Calculated properties

amorphous InGaZnO₄, O atom (bonded to 1 In, 2 Ga and 1 Zn at 1.89 to 2.18 Å), defect-free, quenched sample 6; r²SCAN with semicore states (remark: such values missed their lab check; a learned potential made the glass); ¹⁷O C_Q: 2.21 MHz